First-principles data

1. La3O4At [P4/mmm]: SG4 atomic volume 20.6 Å^3/atom
2. trigonal potassium thorium bromide K2ThBr6 [P-31m]: r2SCAN+D3(BJ) atomic volume 39.8 Å^3/atom
3. tetragonal VWRh6 intermetallic [P4/mmm]: optB86b-vdW atomic volume 13.8 Å^3/atom
4. trigonal RbPtO6I [P312], ε_biax = +0.8% in the (11-20) plane: vdW-DF atomic volume 18.3 Å^3/atom